Calculated properties

We ran HISS on LiNi2Si(110) [Fm-3m] (slab thickness = 7.7 Å) and found that its E_vac − E_F is 4.01 eV.
We ran r²SCAN on a titanium substitutional on niobium in NbRh2Pt [P4/mmm] (1-in-8 replacement) and found that its DOS within ~0.4 eV of E_F is 0.561 states/eV per atom.
We ran optB88-vdW on Ba8Pt3S [R-3m] (remark: doubtful: it includes the strain energy of another functional's geometry) and found that its formation energy is -0.89 eV/atom.
When BaMgBiF [P4/nmm] is calculated with r²SCAN (remark: doubtful), the direction-averaged hole mass m_h (harmonic mean) is 0.395 m₀.